First-principles data

When a (10-10)-oriented surface of hcp Fe (space group No. 194) (slab thickness = 12.8 Å) is calculated with PET-OMAD-S (machine-learned potential), the surface energy σ is 3.26 J/m^2. Measurements on Fe (Im-3m) find a mean surface energy of 2.1 J/m² (generally measured just below the melting point).
We ran DFT (LDA) on a (010)-oriented surface of NiPdFe (space group No. 44) (slab thickness = 7.0 Å) and found that its magnetization M is 1.34 Bohr magnetons per atom.
When a free-standing 2D crystal of VHfSe4 (space group No. 10) (1-layer) is calculated with PBE+D3(BJ), the cleavage energy E_cl is 0.53 J/m^2.
We ran MACE-MPA-0 (machine-learned potential) on Nb2CrMnP2 (space group Pmn21) (remark: without LO-TO splitting) and found that its highest optical phonon frequency at Γ is 401 cm-1.
When a (100)-oriented surface of Fe2BaP2O8 (space group No. 2) (slab thickness = 8.1 Å) is calculated with DFT (r2SCAN), the E_vac − E_VBM is 4.36 eV.
We ran hybrid DFT (HSE06) on a free-standing 2D crystal of rhombohedral CrCl3 (2-layer) and found that its largest single-site spin moment (m_max) is 2.778 μB.
When an As-on-S substitution in ZrHf2S2Se4 (space group No. 8) (1 of 6 replaced) is calculated with r2SCANh, the largest single-site spin moment (m_max) is 0.203 μB.
We ran WC on a neutral S vacancy (site 2 of 6) in Mo3WS6Se2 (space group No. 8) (24-atom simulation cell, with respect to the elemental phases) (remark: doubtful: it includes the strain energy of another functional's geometry) and found that its formation enthalpy is 3.34 eV.
When a neutral Mo-on-Mg antisite in MgMo4Al (space group C2/m) (36-atom cell, from the pure elements) is calculated with PET-OMat-S (machine-learned potential), the formation enthalpy is -0.58 eV.
We ran DFT (r2SCAN) on an Au-on-Cu substitution in CuAl2 (space group No. 164) (+2% equibiaxial strain in (0001) ∥ cubic {111}, replacing 1 in every 9) (remark: doubtful: it includes the strain energy of another functional's geometry) and found that its energy of substitution is -0.54 eV.
We ran DFT (PBEsol) on ordered Ta0.25Nb0.75N (space group No. 5) (remark: doubtful) and found that its hole conductivity effective mass (directional harmonic mean) is 0.828 m₀.
When a (11-20)-oriented surface of wurtzite HgSe (slab thickness = 8.7 Å) is calculated with DFT (LDA), the calculated direct gap E_g,dir is 0.768 eV. As measured, bulk HgSe (F-43m) has a band gap of 0.0 eV (zero-gap material).